| Compound | Symmetry | Theory | Plasma frequency [eV] | Rms Fermi velocity [×10⁵ m/s] | Resistivity times mean free path [×10⁻¹⁶ Ω m²] | Lowest plasma frequency [eV] | Highest plasma frequency [eV] | Resistivity times mean free path along best axis [×10⁻¹⁶ Ω m²] |
|---|---|---|---|---|---|---|---|---|
| Ta<sub>6</sub>Mo<sub>5</sub>Cr | Immm | DFT-r2SCAN | 4.68 | 5.11 | 12.3 | 4.33 | 5.06 | 10.9 |
| EuV<sub>2</sub>O<sub>6</sub> | C2/m | DFT-r2SCAN | 0.44 | 0.68 | 197 | 0.13 | 0.61 | 100 |
| Hf<sub>5</sub>Sn<sub>3</sub>O | P6<sub>3</sub>/mcm | DFT-r2SCAN | 3.05 | 3.86 | 23.0 | 2.35 | 4.12 | 14.5 |
| ScZrS<sub>3</sub> | P-6c2 | DFT-r2SCAN | 2.85 | 5.54 | 34.4 | 1.56 | 4.42 | 15.4 |
| Ca<sub>4</sub>AgAu<sub>5</sub> | P4/mmm | DFT-r2SCAN | 5.17 | 7.04 | 14.2 | 4.61 | 5.43 | 12.6 |
| MnSb (manganese monoantimonide) | Pmma | DFT-r2SCAN | 2.54 | 3.42 | 29.4 | 1.49 | 3.65 | 16.0 |
| LuB<sub>4</sub> (lutetium tetraboride) | P4/mbm | DFT-r2SCAN | 3.47 | 7.01 | 30.2 | 2.99 | 4.27 | 20.4 |
| SrLa<sub>2</sub>YIr | P4/mmm | DFT-r2SCAN | 2.90 | 3.59 | 22.1 | 2.70 | 3.00 | 21.4 |
| D019 MoCo<sub>3</sub> | P6<sub>3</sub>/mmc | DFT-r2SCAN | 2.31 | 1.77 | 18.6 | 2.20 | 2.37 | 18.3 |
| Mn<sub>2</sub>PdN | Pmmn | DFT-r2SCAN | 2.74 | 3.63 | 25.9 | 2.39 | 2.92 | 23.7 |
| Ca<sub>2</sub>Ag<sub>3</sub>Ga | Cm | DFT-r2SCAN | 3.74 | 4.62 | 17.9 | 2.79 | 4.30 | 14.1 |
| Sr<sub>2</sub>PtGe<sub>3</sub> | Fmmm | DFT-r2SCAN | 3.03 | 5.03 | 28.2 | 1.87 | 3.64 | 20.1 |